Computed values

| Compound | Space group | Theory | Remark | ΔHf [eV/atom] | observed |
|---|---|---|---|---|---|
| Mo₂CuAl | I4/mmm, no. 139 | HSE06 | doubtful: it includes the strain energy of another functional's geometry | 0.02 | - |
| NbZr2TiN4 | Pmm2 | mBEEF | doubtful: it includes the strain energy of another functional's geometry | -1.61 | - |
| AlPdAu₆ | I4/mmm, no. 139 | TM | - | -0.19 | - |
| Zr₂CuZn₆ | P6/mmm, no. 191 | r²SCAN | - | -0.17 | - |
| calcite-type strontium carbonate | - | HSE06 | - | -2.36 | SrCO3 (Pnma): formation enthalpy -1218.4 kJ/mol, or -2.5255 eV/atom (298 K) |
| Ba₃SrCu₄Sb₄ | C2/m, no. 12 | r2SCAN+SOC | doubtful: it includes the strain energy of another functional's geometry | -0.83 | - |
| CsLiSnBr₆ | P312, no. 149 | r²SCAN | - | -1.40 | - |
| YCuSe₂ | P3m1, no. 156 | HSE06 | - | -1.47 | - |
| LaSc₂Si₃ | P4/mmm, no. 123 | r²SCAN | - | -0.54 | - |
| In₃AlPN₃ | P3m1, no. 156 | PBEsol | - | -0.17 | - |
| ordered La₃Zn₀.₅Cd₁.₅ | Amm2, no. 38 | r2SCAN+SOC | - | -0.28 | - |
| VCu₃ | Fm3̄m, no. 225 | SevenNet-l3i5 (machine-learned potential) | - | 0.17 | - |
| In₂Si₄O₁₁ | P1̄, no. 2 | MACE-MPA-0+D3(BJ) (machine-learned potential) | - | -2.43 | - |
| CaHfF6 | Fm-3m | LDA | doubtful: it includes the strain energy of another functional's geometry | -4.10 | - |
| Ta2NbAsB2 | Amm2 | HSE06 | - | -0.10 | - |
| Na₂YAgBr₆ | R3, no. 146 | LDA | - | -1.74 | - |